Simulation summary

SrAu2AgAl2 (#164)
functional: r²SCAN
intrinsic resistivity at 300 K: 10.1 micro-ohm cm